Calculated properties

Task: estimate the r2SCAN result for Cu3K2O6 (C2/m, no. 12).
Answer: largest site-resolved magnetic moment 0.11 μ_B, J_s 0.07 T, absolute spin polarisation at the Fermi level 100 % and ferromagnetic stabilization energy relative to the lowest competing magnetic order 21 meV per magnetic atom

Q: What does r2SCAN give for MnN2Zr4 (I4/mmm, no. 139)?
A: The largest site-resolved magnetic moment is 3.69 μ_B, the J_s is 0.00 T, the absolute spin polarisation at the Fermi level is 0.0 % and the ferromagnetic stabilization energy relative to the lowest competing magnetic order is -14.3 meV per magnetic atom.

Q: What does r²SCAN+U give for Cu4Mn3O8 (I4/mmm)?
A: The largest site-resolved magnetic moment is 4.24 μ_B, the J_s is 0.54 T, the absolute spin polarisation at the Fermi level is 18 % and the ferromagnetic stabilization energy relative to the lowest competing magnetic order is 40 meV per magnetic atom.

Q: What does r2SCAN give for ClEuMoO4 (P-1, no. 2) (remark: the magnetic order is undecided)?
A: The largest site-resolved magnetic moment is 6.00 μ_B, the J_s is 0.55 T and the ferromagnetic stabilization energy relative to the lowest competing magnetic order is 0.0 meV per magnetic atom.